DFT results

| Formula | Symmetry | Case | Theory | Result |
|---|---|---|---|---|
| ordered Mg0.5Hg0.5I2 | P-4m2, #115 | under biaxial strain of +1.5% in the (001) plane | GW (G₀W₀@LDA) | calculated electronic band gap 2.87 eV |
| Fe2Co3Ni3 | P-4m2, #115 | - | LAK | density of states N(E) averaged over approximately EF ± 0.2 eV 0.582 states/eV per atom; spin polarization around the Fermi energy -56.42 %; maximum local spin moment 3.046 μB |